Computed values

formula	symmetry	system	method	remark	result
Co3AsO8	R-3m	Bi substituting for As, 1 in 4	r2SCAN	-	substitution energy 2.39 eV
In2SSe2	C2/m	-	TM	doubtful	hole mass (harmonic mean over directions) 0.776 m_e
AlRuCrHf	F-43m	(110) facet, t_film = 19.8 Å	AM05	-	largest spin moment on one atom 3.123 μB
GeTe2	I-42d	(110) facet, t_film = 6.2 Å	PET-OMAD-S (machine-learned potential)	-	surface energy 0.21 J/m²
Ta2WAl	P4/mmm	-	PET-MAD-S 1.6 (machine-learned potential)	without LO-TO splitting	highest zone-center phonon frequency 293 cm⁻¹
ScZrSi	P31m	Ge substituting for Si (next to 6 Sc and 3 Zr), 1 in 18	r2SCAN	-	substitution energy -0.14 eV
Ga12Sn3Sb6TeS2	Fmm2	-	HSE06	-	volume 27.8 Å³ per atom
V2SrBa2O8	R-3m	O_i⁰ defect, 26-atom cell, chemical potentials of the pure elements	r2SCAN	-	formation energy 3.35 eV
NiLaO6I	P312	(11-20) facet, t_film = 7.8 Å	PBEsol	-	largest spin moment on one atom 0.698 μB
In3Fe13	Amm2	-	PET-OMat-S (machine-learned potential)	-	elastic Debye temperature 331.7 K
Mo5W2Nb	I4/mmm	W_Nb⁰ defect, 32-atom cell, chemical potentials of the pure elements	HSE06	doubtful: it includes the strain energy of another functional's geometry	formation energy 0.46 eV
Al2FeLiO6	C2/m	(010) facet, t_film = 8.4 Å	HISS	not the ground state; doubtful: it includes the strain energy of another functional's geometry	surface energy 1.49 J/m²
Cu4AuCa	F-43m	N_i⁰ defect, calculated in a cell of 24 atoms	PBEsol	-	density of states within about 0.4 eV of the Fermi level 0.358 states/eV per atom
GaMo2C MAX phase	P63/mmc	vanadium replacing molybdenum, 1-in-16 replacement	r2SCAN	-	density of states within about 0.4 eV of the Fermi level 0.562 states/eV per atom
L12 Ni3Ge	Pm-3m	Sb_Ni defect, x_Sb = 8.33%	HISS	-	density of states within about 0.4 eV of the Fermi level 0.374 states/eV per atom
CoSrSi	P4/nmm	(100) facet, t_film = 9.7 Å	PBEsol	-	surface energy 1.21 J/m²
Zn6Ir2Mg	R-3m	-	r2SCAN+SOC	-	density of states within about 0.2 eV of the Fermi level 0.275 states/eV per atom
GaNbO4	P2/c	(010) surface, 5.6 Å film	WC	doubtful: it includes the strain energy of another functional's geometry	surface energy 0.74 J/m²
SrCa2PSb	P4mm	-	SevenNet-l3i5 (machine-learned potential)	doubtful: it relaxed to a cell whose proportions differ from the given one's by over 8%	elastic constant C44 7.12 GPa; Poisson's ratio (Hill average) 0.330; longitudinal speed of sound in a polycrystal 3.650 km/s; transverse speed of sound in a polycrystal 1.841 km/s; elastic Debye temperature 185.2 K
AlNi2Hf2Sb	I-42d	(100) facet, t_film = 10.5 Å	HISS+SOC	-	calculated smallest direct gap 0.257 eV
Sc2IrCo	Fm-3m	(110) surface, 6.7 Å film	PBEsol	doubtful	net magnetic moment 0.00 μB per atom
rock salt NbC	-	Rh_Nb defect, 1-in-27 replacement	r2SCAN+D3(BJ)+SOC	-	density of states within about 0.4 eV of the Fermi level 0.393 states/eV per atom
Pd5Sc4Ca	-	(110) film, approximately 9 Å thick, indexed in the ordered unit cell, with Sr on the outermost Ca sites	HSE06	-	calculated band gap 0.00 eV
NiRu2Mo3	P-6m2	V_Mo⁰ defect (next to 6 Mo, 3 Ni and 3 Ru), 54-atom cell, chemical potentials of the pure elements	r2SCAN	doubtful	formation energy 2.12 eV